DFT results

## MnPtCu2 (P4/mmm), at 7.5 GPa
r2SCAN results
N(E) within ~0.2 eV of E_F: 0.205 states/eV per atom
average electron speed at the Fermi level: 7.561 10⁵ m/s
DOS spin polarization near E_F: -11.62 %
largest local spin magnetic moment μ_spin: 4.112 Bohr magnetons
orbital part of the moment on the most strongly magnetic element: 0.013 Bohr magnetons

## Co₃Ni (P6̄m2), +1% biaxial strain in the (0001) plane
PBEsol results
calculated electronic band gap: 0.00 eV

## PbGe3SSe3 (Cm), -1.5% uniaxial strain along [010]
HISS results
calculated lowest direct band-gap energy E_dir: 1.113 eV
strain energy E_s: 0.876 meV/atom
uniaxial stress σ (positive in tension): -0.730 GPa

## W₂B₃ (Imm2), +1% biaxial strain in the (100) plane
r2SCAN results
a-axis lattice constant: 3.021 Å
length of lattice vector b: 3.115 Å
c-axis length: 10.48 Å
mass density: 13.47 g/cm³
average nearest-neighbor distance: 1.994 Å
minimum distance from W to its nearest neighbors: 2.262 Å